DFT results

Crystal  Symmetry  Functional  Calculated band gap [eV]
N3VW2  R32  LDA  0.00